First-principles data

compound & symmetry & case & functional & remark & result \\
\hline
cyclo[CCH(O)CH2CH2CCHCHCH] adsorbed on Rh(100) & - & - & rev-vdW-DF2 & - & Bader charge on the adsorbate (net) -0.82 e; ΔΦ upon adsorption (1 adsorbate per 1.16 nm²) -0.95 eV; highest adsorbate normal-mode frequency (harmonic approximation) 3049 1/cm \\
Ta2C & P-3m1 & B migration by the interstitial mechanism, at the highest saddle for diffusion in three dimensions, B next to 6 Ta and 1 C, host C displaced off the lattice sites & r2SCAN & - & partial charge on boron from Bader analysis -1.82 e; volume of the B atom's Bader basin 11.8 Å3 \\
vertically stacked bilayer of PtSSe over GaS (PtSSe ordered S-Pt-Se from below) in AbbA CaB stacking & - & stacking listed bottom to top, anions in uppercase, layers strained to a common in-plane lattice constant & HSE06-D3(BJ) on r2SCAN+rVV10 geometries & not checked against measurements & Δφ (electrostatic potential in vacuum, above minus below) 699.9 mV \\
Ga2O3 in the amorphous state & - & O atom (bonded to 3 Ga; 2.86 Å from the defect) at an O vacancy (charge 0; the missing O was bonded to 3 Ga; nearest metals Ga at 1.6 Å, Ga at 1.6 Å, Ga at 2.7 Å, Ga at 3.1 Å and Ga at 3.6 Å) & LAK on r2SCAN geometries & such values missed their lab check; a learned potential made the glass & ¹⁷O NMR quadrupolar coupling parameter C_Q 5.71 MHz \\
reaction Ni(cyclo[CCHCHCHCH])(CH2CHCH2)* → Ni(CH2CHCH2)* + cyclo[CCHCHCHCH]* on NiAl(100) & - & - & non-spin-polarized r2SCAN+rVV10//rev-vdW-DF2 & the same calculation in rev-vdW-DF2 missed its lab check; these minima needn't be the lowest & ΔE‡_fwd relative to the local minimum adjoining the TS on the reactant side 0.248 eV; reverse activation energy relative to the adjacent product-side local minimum 0.261 eV \\
aqueous Mo–O cleavage intermediate of MoO2(OH)-OMoO2OH (cluster model for MoO3) with F⁻ as the attacking species & - & 2 further explicit waters, etchant at 1 mol/L, a path on which the metal first binds the new group; at this point: with the bond whole and a new group other than water on the metal & ωB97M-V/SMD//B3LYP-D4 & - & Wiberg bond order (WBO) of the molybdenum–oxygen bond to the leaving group 0.75; IAO atomic charge at the Mo centre 1.92 e; charge of the departing O atom in the intrinsic atomic orbital basis -0.83 e; Mo-F Wiberg bond order (new bond) 0.55 \\
lone S ad-atom on Cu(110) & - & - & transition-state theory on RPBE with r2SCAN+rVV10's prefactor & the same calculation in r2SCAN+rVV10 missed its lab check on barriers & single-path hopping rate in the most favorable direction at 25 °C 5.9e+06 s⁻¹; single-path hopping rate in the most favorable direction at 100 °C 8.3e+07 s⁻¹; single-path hopping rate in the most favorable direction at 250 °C 1.7e+09 s⁻¹; single-path hopping rate in the most favorable direction at 400 °C 8.8e+09 s⁻¹ \\
single interstitial Ni atom in a-La2Hf2O7 & - & q = -1 e, Fermi level in mid-gap, arithmetic mean over the global-minimum sites of the cells & r2SCAN & not checked against measurements; a learned potential made the glass & incorporation energy with respect to bulk Ni 3.22 eV; incorporation energy relative to an isolated Ni atom -1.37 eV \\
amorphous ternary oxide containing indium and gallium in a mole ratio of 1 to 5 & - & Ga atom (bonded to 4 O; to 5 O without the defect; 2.42 Å from the defect) at an O vacancy (charge +2; the missing O was bonded to 4 Ga; nearest metals Ga at 2.1 Å, Ga at 2.3 Å, Ga at 2.4 Å, Ga at 2.7 Å and Ga at 3.1 Å) & LAK on r2SCAN geometries & such values missed their lab check; a learned potential made the glass; includes a lasting rearrangement of the glass & gallium-71 quadrupolar coupling C_Q -9.6 MHz \\
gallium arsenide (GaAs) & F-43m & As vacancy at the Ga core of the Lomer dislocation, Burgers vector 1/2⟨110⟩, line along ⟨110⟩, glide plane (001), core structure: 5/7 ring, one defect per 16.0 Å of line & r2SCAN & this method missed its lab check in Si; may be much too strong, as the cell's other dislocations add to the shear; includes the potential of a charged line, which depends on the cell; the crystal between the cell's cores is strongly sheared & segregation energy to the dislocation with E_F at VBM + 0.24 eV, sign chosen so that positive means attraction 2.25 eV; segregation energy to the dislocation with E_F at VBM + 0.37 eV, sign chosen so that positive means attraction 2.25 eV \\
Cl loss from adsorbed SiH3Cl to give SiH3* and Cl* on the Co/Si termination of CoSi(100) after preadsorption of 3.4 CH2CHCH2/nm² & - & surface cell area 1.17 nm² & r2SCAN+rVV10//rev-vdW-DF2 & the same calculation in rev-vdW-DF2 missed its lab check on clean surfaces' barriers; the layer rearranges into a higher form than its reference, and a lower one may exist; the slab's lower magnetic state isn't used & reverse activation barrier from the separately adsorbed products 1.12 eV; apparent activation barrier, referenced to the gas-phase reactant -0.40 eV; TS energy shift, covered minus clean surface, gas-referenced 0.94 eV \\
Si(100)-(2×1), with one H on each dimer atom & - & etch step (*Si)2SiI2 + HI(g) → (*Si)SiI3 + *SiH (HI breaking the Si-Si back bond; once the site has reacted with 1 HI), 1.18 nm² cell & rev-vdW-DF2//r2SCAN+rVV10 & r2SCAN+rVV10 missed its lab check on barriers & ΔE‡ relative to the adsorbed reactants 1.15 eV; transition-state energy relative to the separated reactants 0.91 eV; reverse barrier height 1.49 eV; effective barrier (largest energy rise from an earlier to a later state along the pathway) 1.15 eV \\
pristine In0.5Ga0.5As (110) facet & - & Cl atom (bonded to Hf, and to In of the surface) of intact adsorbed HfCl4, adsorbate coverage of 0.69 per nm² & PBEsol ΔSCF on r2SCAN+rVV10 geometries & its lab check passed, but had no case like this; the alloy is an ordered stand-in & BE(Cl 2p3/2) relative to E_vac of the surface prior to adsorption (single-line experimental calibration) 204.18 eV \\
ordered Mg0.5Zn0.5Se & P-4m2 & Pt_i center, ordered alloy & DD-RSH-CAM & - & nearest-neighbour Pt–Se distance, charge state +2 2.56 Å; nearest-neighbour Pt–Se distance, charge state +1 2.33 Å; nearest-neighbour Pt–Zn distance, charge state 0 2.37 Å \\
amorphous ternary oxide containing gallium and zinc in a mole ratio of 5 to 1 & - & Ga atom (bonded to 5 O at 1.83 to 2.05 Å) (the higher in coupling of 2 such), defect-free quenched configuration #8 & HSE06 on r2SCAN geometries & such values missed their lab check; a learned potential made the glass & gallium-71 quadrupolar coupling C_Q -16.1 MHz \\
O monovacancy near the interface of ZnO(11-20) capped with amorphous Al2O3 & - & at a depth of 0.5 Å in amorphous Al2O3 from interface 1, with 2 Al and 1 Zn nearest neighbors & HISS & one site in one model; one charge is only metastable; a lower structure may be missing; the same calculation in HSE06 missed its lab check & +2/0 trap level above the ZnO valence band edge 4.14 eV \\
h-BN & P63/mmc & Mg on B's site next to interstitial H, at the measured lattice, charge +1, spin 1/2, about C1 symmetry, nucleus: N with 2 B at 1.41 to 1.42 Å and 1 Mg at 1.96 Å, 2.69 Å from the atom with the most spin & HSE06 & - & l = 1 component of the spin population in the atom's PAW sphere 0.159 electrons \\
o-hafnium oxide & Pca21 & O_i–O_i, charge +1, spin 1/2, about C1 symmetry, nucleus: O with 1 O at 1.32 Å and 2 Hf at 2.15 to 2.18 Å, part of the defect and with the most spin & DD-PBE0 on HSE06 geometries & this charge is never the stable one; the electron may be partly the host's own & Fermi contact hyperfine coupling a_iso of ¹⁷O -43.4 MHz; ¹⁷O anisotropic hfi parameter (A∥ − a)/2 -92.5 MHz; net unpaired spin inside the atomic Voronoi polyhedron 0.508 electrons \\
nitrogen-vacancy–hydrogen complex near the interface of Al2O3-capped GaN(0001) & - & distance from interface 2 0.9 Å, within GaN, (000-1) N-face in contact with Al2O3 & TASK & one site in one model; a metastable level in HSE06; the same calculation in HSE06 missed its lab check & +1/0 trap level above the GaN valence band edge 1.92 eV \\
hydroxylated monoclinic ZrO2(001), with 7.5 bridging OH per nm² & - & loss peak (mostly the O-H stretch of OH bonded to two Zr) in the infrared difference spectrum (after less before, reacting groups only, field normal to the surface, 20 cm-1 line width) of the step O-H* + MoO2Cl2 → O-MoO2Cl* + HCl, 1.1 nm² cell & r2SCAN+rVV10 & such values missed their lab check in r2SCAN+rVV10; the product may have lower forms & ω_harm 3810 1/cm \\
the reaction Ru(cymene)(chd)* → Ru(chd)* + cymene* on Ru(10-15) precovered with 5.9 CO per nm² & - & 1.69 nm² cell, chd: 1,3-cyclohexadiene, cymene: p-cymene & harmonic transition-state theory on r2SCAN+rVV10//rev-vdW-DF2 & the same calculation in rev-vdW-DF2 missed its lab check on clean surfaces' barriers; an adsorbate's ring lies on the surface, and has nearly left its metal; the barrier may be too high, as the path starts above the reactants' lowest state; only an estimate, as no saddle converged; may be too fast, as any rise to the separated fragments isn't counted & 200 °C forward rate constant, log10(k/s⁻¹) -2.8; 300 °C forward rate constant, log10(k/s⁻¹) 0.1; 400 °C forward rate constant, log10(k/s⁻¹) 2.1 \\
(111) surface of MgO, hydroxylated with 13.1 bridging OH per nm² & - & band of the bend of OH bonded to three Mg (the highest in wavenumber of 4 such; one mode per cell) at the reacting site after the step O-H* + Hf(NMe2)4 → O-Hf(NMe2)3* + HNMe2, cell area 0.9 nm² & PBEsol & not checked against measurements; the product may have lower forms & infrared intensity per cell for polarization perpendicular to the surface 9.7 km/mol \\
bare TiN(100) & - & C atom (in C9H17N2Zr; bonded to 3 H and N; one of 4 alike) of the adsorbed product of the step ZrCp(NMe2)3 → Zr(C5H5)(NMe2)2* + NMe2*, coverage 0.86 per nm² & r2SCAN+rVV10 & the program warned about the relaxation's electronic state; the product may have lower forms & d_min(C–H) 1.08 Å; longest C–H bond length 1.10 Å; C–N bond length 1.46 Å; Δz above the uppermost heavy atom of the adsorbate-free surface 2.9 Å \\
gas-phase abstraction from VCl4 by SiCl3 to form VCl3 and SiCl4 & - & - & ωB97X-D3(BJ) & - & Si-Cl distance (new bond, second product) 2.02 Å; second-product Mayer bond order for the newly created Si–Cl bond 1.25; Hirshfeld charge on Si in the second product 0.34 e \\